According to detailed balance with unit sticking on rev-vdW-DF2, cyclic CH₂CH₂CH₂CH₂CH₂CH₂CHCH adsorbed on the Ir(100) surface (remark: this method missed its lab check on binding energies) has a log10(k_des/s⁻¹) at 200 °C of -3.3, a log10(k_des/s⁻¹) at 300 °C of 0.4 and a log10(k_des/s⁻¹) at 400 °C of 3.0.
At the PBEsol on r2SCAN geometries level, Pt diffusion via vacancies in hexagonal zirconium (P6₃/mmc, #194) (on the Zr sublattice, in a pair with one Zr vacancy) (remark: not checked against measurements) shows an activation energy for migration within the (001) plane of 1.01 eV, an upper-bound activation energy for migration in three dimensions of 1.01 eV, a highest saddle-point energy for solute jumps, relative to the most stable solute–vacancy pair of 1.02 eV and an Eb(solute–vacancy), with Eb > 0 for attraction of 0.18 eV.
At the r2SCAN+rVV10//rev-vdW-DF2 level, bond scission in Si₃H₈* giving SiH₃SiH₂SiH₂* + H* on Si-terminated tetragonal WSi₂(112) after adsorption of an additional 9.6 Si atoms nm⁻² (slab area 1.24 × 10⁻¹⁴ cm² per cell) (remark: the same calculation in rev-vdW-DF2 missed its lab check on clean surfaces' barriers; the surface itself rearranges) shows a reverse Ea relative to isolated adsorbed products of 1.75 eV.
According to DD-PBE0 on HSE06 geometries, Ca on Zr's site next to F on O's site in monoclinic ZrO2 (P21/c) (charge 0, spin 1/2, on the O site with 3 Zr at a mean 2.09 Å, about C1 symmetry, nucleus: Zr with 7 O at 1.99 to 2.35 Å, 2.14 Å from the atom with the most spin) (remark: this charge is never the stable one; the isotropic part lacks core polarization) has an anisotropic component (A∥ − A_iso)/2 of the ⁹¹Zr hyperfine tensor of -1.97 MHz.
According to r2SCAN on HSE06 geometries, an O vacancy neighboring a Si-on-Hf antisite in hafnon (hafnium silicate) (charge -1, spin 1/2, about C1 symmetry, nucleus: O with 2 Si at 1.65 to 1.75 Å and 1 Hf at 2.35 Å, 1.75 Å from the atom with the most spin) has a ¹⁷O quadrupole coupling constant of -4.86 MHz and a net spin within the atom's Voronoi cell of 0.050 electrons.
According to HISS, an O vacancy neighboring a C substitutional on O in monoclinic gallium(III) oxide (4-fold Ga-coordinated O site (mean distance 2.01 Å) and 3-fold Ga-coordinated O site (mean distance 1.87 Å), total magnetic moment 0 μB for q = +2 and 1 μB for q = +1, metastable configuration for q = +1) (remark: one charge is never the lowest (negative U); one vibration describes it poorly; such values missed their lab check) has a Huang-Rhys parameter for charge state +2, from the relaxed geometry of charge state +1 of 66, an effective vibrational energy ħΩ of the charge +2 state along the +2/+1 configuration coordinate of 35 meV and an effective vibrational energy ħΩ of the charge +1 state along the +2/+1 configuration coordinate of 23 meV.
At the HSE06 on r2SCAN geometries level, an extra Sc atom in amorphous sp²-bonded BN (EF halfway between the valence and conduction band edges) (remark: not checked against measurements; the glass is a bond-switching model; the guest binds to a flaw of the glass in some cells; an electronic state is unsure) shows a thermodynamically stable charge state of 1 e.
According to HSE06, Co on Al's site in wurtzite AlN (P63mc) (charge 0, spin 2, about Cs symmetry, nucleus: N with 3 Al at 1.88 Å and 1 Co at 1.96 Å, 1.96 Å from the atom with the most spin) has a l = 1 component of the spin population in the atom's PAW sphere of 0.120 electrons.
According to RPBE//r2SCAN+rVV10, the reaction O-AlH2(NMe3)* + NH3 → O-AlH(NH2)(NMe3)* + H2 (co-reactant's ligand exchange; following O-H* + AlH3(NMe3) → O-AlH2(NMe3)* + H2; the grafted Al is bonded to one O of the surface) on SiO₂(101) (α-cristobalite, 4.9 single silanols/nm²) (simulation box cross-sectional area: 1.63 nm2) (remark: r2SCAN+rVV10 missed its lab check on barriers; a barrierless path may exist) has an activation energy Ea measured from the adsorbed state of 0.60 eV, an ETS relative to the separated reactants of 0.38 eV and a transition-state energy relative to the adsorbed products of 0.96 eV.
According to PW6B95-D3(BJ)//ωB97X-D3(BJ), an intermediate formed when GeH₄ oxidatively adds to Mo(CO)₅ in the gas phase to afford MoH(GeH₃)(CO)₅ (S = 0, new bonds formed and old bonds not yet broken) (remark: not checked against measurements) has an enthalpy at 298 K with respect to the infinitely separated reactants of -73.4 kJ mol⁻¹.
According to r2SCAN, a Zn atom (neighbours O at 1.92, 1.97 and 2.07 Å; H at 1.61 Å; nearest metal Zn at 2.76 Å; 1.61 Å from the defect) at interstitial H (charge -1; as H on metal; nearest metals Zn at 1.6 Å, Zn at 1.7 Å, Zn at 2.7 Å, Zn at 2.9 Å and Zn at 3.0 Å) in Ga-Zn-O in the amorphous phase (Ga:Zn at. ratio 1:5) (remark: not checked against measurements; a learned potential made the glass; usually not the lowest form at this charge; includes a lasting rearrangement of the glass; without the cell's charged background, about 0.2 eV higher per unit of positive charge; with the core hole its sign may differ) has an initial-state Zn 1s core-level binding energy shift relative to the Zn average in the defect-free film of 0.67 eV and an initial-state Zn 1s core-level binding energy shift relative to the same atom in the defect-free structure of 0.44 eV.
At the HSE06 level, a Rh substitutional on Al in CuAu-ordered GaAlAs₂ (alloy with ordered site occupancies) shows a PL FWHM (300 K, electron capture, initial charge 0) of 0.23 eV.
At the ωB97X-D3(BJ) level, an intermediate of the gas-phase silylation Pt(CH3)2(cod) + SiH2Cl2 → Pt(SiHCl2)(CH3)(cod) + CH4 (singlet, whose only reacting bonds are the old Pt-C and the new Pt-Si; cod: 1,5-cyclooctadiene) shows a H–C distance (bond formed in the reaction) of 2.46 Å and a Mayer bond index of the H-C bond that the reaction creates of 0.03.
At the r2SCAN+rVV10 level, a surface O atom (bonded to Hf, and to W of the adsorbate; 1.1 Å above the adsorbate-free surface's top heavy atom) beside intact adsorbed WF6 on pristine monoclinic HfO₂(001) (coverage 0.95 × 10¹⁴ cm⁻²) (remark: the surface is metastable, as it has a lower form; at best metastable, as a reacted form is lower; a bond of the surface opens) shows a bond length d(O-Hf) of 2.44 Å and an O(surface)-W(adsorbate) bond distance of 1.72 Å.
According to DD-r2SCAN + one-dimensional multiphonon theory with HSE06 coupling, a Pd substitutional on Ga in CuAu-I ordered InGaAs₂ (total magnetization (μB): 1 for q = 0, 0 for q = -1) (remark: from an extrapolated curve; such values missed their lab check badly, and real capture can be far faster) has a direct NMP hole capture cross section, 300 K, charge state -1 of 7.9e-16 cm².
According to r2SCAN-D4//ωB97X-D3(BJ), the gas-phase oxidative addition Ru(chd)(CO)2 + HBr → RuH(chd)Br(CO)2 (chd: 1,3-cyclohexadiene) (remark: the same calculation in ωB97M-V missed its lab check on transition metals' reaction enthalpies; the path may end in a higher isomer of the product) has a H(products) − H(reactants) at 298 K of -122.5 kJ mol⁻¹.
At the RPBE on rescaled r2SCAN geometries level, a single S atom inserted into amorphous Ti₄₂Si₈N₅₀ (mean over sampled cells, zero-point vibrations neglected) (remark: not checked against measurements; the glass itself settled at a site, which makes this unsure; a most stable site has a host atom moved to another place, and a lower one may have been missed; a cell of the glass isn't fully settled; a site's energy may be too low, if the glass itself settled; a learned potential made the glass) shows a solution energy Es per dissolved atom at the energetically preferred site, from S₂ gas (spin S = 1) of -2.12 eV.
According to r2SCAN+rVV10 on rescaled rev-vdW-DF2 geometries, atomic B on the stepped Rh(211) surface (1.4 B atoms/nm², most stable site) (remark: the same calculation in rev-vdW-DF2 missed its lab check on pure metals; the slab may have a lower magnetic state) has an adsorption energy of B relative to gas-phase BH₃ − 3/2 H₂ (negative = exothermic) of -2.23 eV.
At the G0W0@ωB97X-D3(BJ)//ωB97X-D3(BJ) level, gaseous Si(OMe)3(acac) (name: (acetylacetonato)trimethoxysilane) (remark: not checked against measurements) shows an electron binding energy of occupied level 28, numbered downward from the highest with degenerate levels taken together of 30.6 eV, an electron binding energy of occupied level 29, numbered downward from the highest with degenerate levels taken together of 32.0 eV and an electron binding energy of occupied level 30, numbered downward from the highest with degenerate levels taken together of 32.8 eV.
At the HSE06 level, vanadium (V, which isn't a vacancy) on Bi's site in rhombohedral Bi2Se3 (R-3m) (remark: this method missed its lab check) shows a highest thermodynamically stable charge state of 0.00 e and a lowest charge state that is stable of -1 e.
According to r2SCAN ΔSCF on r2SCAN+rVV10 geometries, a surface Si atom (bonded to 3 N, and to F of the adsorbate; 0.2 Å below the adsorbate-free surface's top heavy atom; Si-N 1.68 to 1.75 Å, Si-adsorbate F 1.57 Å; one of 3 alike) beside reacted SF6 (split into F2S (on N) and 4 × F (on Si)) on clean β-Si₃N₄(0001) slab (coverage 0.67 × 10¹⁴ cm⁻²) (remark: its lab check passed, but had no case like this; the surface is metastable, as it has a lower form; other products may be lower) has a Si 2p3/2 core-level binding energy (CLBE, from the surface's pre-adsorption vacuum level, aligned to one measured peak) of 107.36 eV, an EB(Si 2p3/2) − EB(substrate Si 2p3/2) of 0.55 eV, an initial-state contribution to the Si 2p3/2 core-level shift relative to the substrate peak of 0.16 eV and a final-state (screening) contribution to the Si 2p3/2 binding energy shift from the substrate line of 0.39 eV.
At the PBEsol on rescaled r2SCAN geometries level, a free-standing 2.83 nm thick (001) film of Os2Al3 (I4/mmm) (20 atomic layers, both faces Al-terminated and cut 1.26 Å above the next Os layer, 300 K, current along [110]) (remark: not checked against measurements) shows a ballistic conductance normalised to width of 20.0 G₀/nm, a Sharvin conductance per unit area of 0.546 ×10¹⁵ S/m², a ballistic conductance per area normalized to the bulk value of 0.943 and an electrical conductivity normalized to the bulk value for the same constant relaxation time of 1.01.
At the r2SCAN ΔSCF on r2SCAN+rVV10 geometries level, an F atom (in C5HF6O2; bonded to C; 3.2 Å above the adsorbate-free surface's top heavy atom; one of 3 alike) of reacted hexafluoroacetylacetone (enol) (split into C5HF6O2 (on Y) and H (on O)) on fluorinated bixbyite Y2O3(111), with 3.1 bridging F per nm² (coverage 0.52 per nm²) (remark: not checked against measurements; other products may be lower) shows a F 1s chemical shift relative to F bonded to C in gas-phase Hhfac, mean over 3 alike atoms of -1.22 eV, an initial-state part of the F 1s shift (relative to F bonded to C in gaseous Hhfac, a mean over 3 such atoms) of -0.40 eV and a final-state (screening) part of the F 1s shift (relative to F bonded to C in gaseous Hhfac, a mean over 3 such atoms) of -0.82 eV.
At the BEEF-vdW on rescaled rev-vdW-DF2 geometries level, iridium incorporated at one Si lattice site 0.4 Å beneath the NbSi₂(101̄2) surface (Si-terminated) (remark: the same calculation in rev-vdW-DF2 missed its lab check on pure metals) shows a formation energy of substitutional Ir on the Si site (referenced to the elemental solids) of 0.91 eV and an energy of the impurity at this site relative to the same kind of site 4.1 Å deep (negative means more stable here) of -0.56 eV.
At the binary-encounter-Bethe (BEB) theory on G0W0 levels//ωB97X-D3(BJ) level, gaseous ZnCl(OAc) (name: (acetato)chlorozinc) (remark: not checked against measurements) shows an electron-impact ionisation rate coefficient for Maxwellian electrons at kT = 2 eV of 1.7e-16 m³/s, an electron-impact ionisation rate coefficient for Maxwellian electrons at kT = 3 eV of 1.7e-15 m³/s, an electron-impact ionisation rate coefficient for Maxwellian electrons at kT = 5 eV of 1.3e-14 m³/s and an electron-impact ionisation rate coefficient for Maxwellian electrons at kT = 10 eV of 7.8e-14 m³/s.
According to HSE06, an extra carbon atom in an interstitial position near the Al₂O₃/SiC(0001) boundary (4H polytype) (3.1 Å into the amorphous Al₂O₃ from interface 1, the Si face, (0001), of 4H-SiC against Al₂O₃, bonded to 1 Al + 2 O at charge +2, bonded to 4 Al at charge -4) (remark: one site in one model; its depth differs with its charge; this method missed its lab check) has a C1̄3 A_iso for the atom with the most unpaired spin in the +1 charge state of 122.8 MHz.
According to ωB97M-V//ωB97X-D3(BJ), the gas-phase dissociative electron attachment e⁻ + Zr(NMe2)3(SMe) → Zr(NMe2)2(SMe)⁻ + NMe2 (remark: not checked against measurements; a ground state's spin is unsure) has a thermodynamic threshold energy at 0 K of 3.60 eV.
At the HSE06 level, Ge on Ga's site with added H near the interface of Si3N4 on the polar faces of GaN (3.2 Å deep in GaN, interface 1, Ga-face (0001) GaN/Si₃N₄) (remark: one site in one model; the passivant doesn't stay bonded at the defect; its depth differs with its charge; this method missed its lab check) shows an isotropic hyperfine coupling constant A_iso of the 69Ga nucleus with the most spin density, charge state +1 of 2535.0 MHz.
At the PBEsol level, sphalerite-structure Al₀.₆₇Sc₀.₃₃N:(Zn,Hf) with 2.08 at.% Zn and 2.08 at.% Hf relative to all cations (0 GPa, Al₃₀Sc₁₆HfZnN₄₈ quasirandom supercell, single configuration) (remark: not checked against measurements) shows a cell parameter a of 4.548 Å.
At the ωB97M-V/SMD//B3LYP-D4 level, the aqueous oxidation of the Ge-Ge bond of Ge(OGeH3)(GeH3)2-GeH3 (a cluster model of germanium under its native oxide) by HO2⁻ (explicit solvation by 3 extra waters, 1 molar etchant, oxidation in more than one elementary step) (remark: this method missed its lab check) shows a ΔE_elec of the reactant complex vs. separated reactants of -42.9 kJ mol⁻¹, an electronic energy of the intermediate (IM, adduct) relative to the separated-reactant asymptote of -45.0 kJ mol⁻¹, an electronic energy of the second transition state relative to the separated reactants (Ge-O forms, Ge-Ge breaks and O-O breaks) of 18.7 kJ/mol and an electronic energy of the product complex relative to the isolated reactants of -409.6 kJ mol⁻¹.
At the r2SCAN+rVV10 level, a single Co adatom on Zr-substituted Al(111) (Zr in 1/4 of the top layer) (remark: this method missed its lab check on metal adatoms; functionals disagree on its spin; the added element's arrangement is assumed; one such structure, met by chance) shows an adsorption energy referenced to the free atom, for the incorporated or reconstructed state of -4.959 eV.
At the HSE06 level, an As substitutional on O in zinc oxide (total magnetization (μB): 1 for q = 0, 0 for q = -1) (remark: such energies were too low in their lab check) shows a vertical absorption energy for exciting an electron from the defect at charge -1 to the conduction band of 1.19 eV and a vertical transition energy for radiative hole capture, initial charge state -1 of 1.35 eV.